Simulation summary

CaCu2Sn2 in No. 12 by HSE06 → electronic DOS in a window of about ±0.4 eV centered on the Fermi energy 0.292 states/eV per atom
TaNbNi3 in No. 99, 1 + 1 superlattice by PBEsol → electronic DOS in a window of about ±0.4 eV centered on the Fermi energy 0.605 states/eV per atom
MgCoNiIn in No. 216 by LDA → magnetization M 0.0 μ_B/atom
VTe2 in No. 164 by SCAN+rVV10 → electronic DOS in a window of about ±0.4 eV centered on the Fermi energy 0.673 states/eV per atom, spin polarisation near the Fermi level 73.58 %, largest atomic spin magnetic moment 1.692 μ_B
SrAt2 in No. 164 by rev-vdW-DF2 → average volume per atom 48 A^3/atom
ordered Mg0.25Hg0.25Cd0.5Se in No. 17, 2 + 2 superlattice by optB88-vdW (remark: doubtful: it includes the strain energy of another functional's geometry) → enthalpy of formation -0.7 eV per atom
MnNiAl2 in No. 123 by MACE-MPA-0 (machine-learned potential) → average volume per atom 13 A^3/atom
HgZn2SeTe2 in No. 21 by PET-OMat-S (machine-learned potential) → frequency of the highest optical mode at Γ in the computed cell 179.9 cm⁻¹